First-principles data

zircon-type hafnium(IV) silicate, Hf-site Pd / DD-RSH-CAM (remark: this charge state isn't settled) / nearest-neighbour Pd–O distance, charge state +2 1.88 Å / Δr(Pd) from the lattice site, q = +2 0.47 Å / nearest-neighbour Pd–O distance, charge state 0 1.91 Å / Δr(Pd) from the lattice site, q = 0 0.48 Å / nearest-neighbour Pd–O distance, charge state -1 2.00 Å / Δr(Pd) from the lattice site, q = -1 0.38 Å
tantalum diboride (P6/mmm, #191), Ca diffusion by exchange with a vacancy, on the Ta sublattice, in a pair with one Ta vacancy / DFT-r2SCAN (remark: not checked against measurements; the ideal crystal is unstable in this method; activation energies built on it missed their lab check) / migration barrier within the (001) plane 6.43 eV / upper bound on the migration barrier for three-dimensional diffusion 9.45 eV / peak energy of the highest impurity–vacancy exchange step, measured from the most strongly bound impurity–vacancy pair 5.00 eV
vitreous ZnSnO3, one H2O molecule, at one cell's bottleneck, in a ring of 3 Sn, 2 Zn and 5 O atoms, centred 1.67 Å from the nearest atom of the undisturbed glass, closest contact H to O 1.27 Å, at the transition state / r²SCAN+rVV10 (remark: a learned potential made the glass; bonds of the glass change; for the intact gas, which may also react with the glass) / harmonic vibrational frequency of the guest's highest mode with the glass atoms frozen 3080 cm⁻¹ / 2nd highest harmonic frequency of the guest (host atoms fixed) 1880 cm⁻¹ / 3rd highest harmonic eigenfrequency of the guest with the glass immobilised 1570 cm⁻¹ / 4th highest harmonic frequency from the guest-only partial Hessian 1220 cm⁻¹ / 5th highest harmonic frequency from the guest-only partial Hessian 1030 cm⁻¹ / 6th highest harmonic frequency from the guest-only partial Hessian 880 cm⁻¹
cyclo[CCHCH(O)CHCH]* + O* → cyclo[CCCHCH(O)CH]* + OH* on Ir(100) / r²SCAN+rVV10//rev-vdW-DF2 (remark: not checked against measurements) / reaction energy relative to isolated adsorbed species, without coadsorbate interactions -0.16 eV